Within DFT-r2SCAN, KYb(SO<sub>4</sub>)<sub>2</sub> in P-1 is found to have an average QTAIM atomic volume of K of 19.4 Å^3, an average QTAIM atomic volume of Yb of 12.0 Å^3, an average QTAIM atomic volume of S of 3.3 Å^3 and an average QTAIM atomic volume of O of 14.8 Å^3. MnCrSe4 in P2/m was studied in r2SCAN+rVV10, where its zz component of the Mn electric-field-gradient tensor in its principal axis system equals 0.36 ×10²¹ V/m², its Mn-site field-gradient asymmetry parameter equals 0.65, its Mn quadrupolar coupling constant C<sub>Q</sub> (absolute value) equals 2.91 MHz, its highest-frequency Mn NQR line equals 0.815 MHz, its zz component of the Cr electric-field-gradient tensor in its principal axis system equals -0.23 ×10²¹ V/m² and its Cr-site field-gradient asymmetry parameter equals 0.62. Within DFT-r2SCAN, Mg3NbFe8 in R3m is found to have a G-modulus of 67.5 GPa, a Young modulus of 169 GPa, a Poisson ratio of 0.25, a ρ of 6.05 g/cc, a bulk modulus of 112 GPa and a universal anisotropy index A^U of 0.08. Within r2SCAN+rVV10 shifted to the HSE06 gap, C2H6PONSCl2 in P-1 is found to have a photon energy at which the direct absorption coefficient reaches 1 μm⁻¹ of 5.34 eV, a calculated onset–gap separation (E<sub>onset</sub> − E<sub>gap</sub>) of 0.19 eV, a photon energy at which the direct absorption coefficient reaches 10 μm⁻¹ of 5.38 eV, a direct optical absorption coefficient α at λ = 589 nm of 0.00 per μm and an ideal solar cell efficiency for a 0.5 μm thick absorber with direct absorption only of 0.0 %.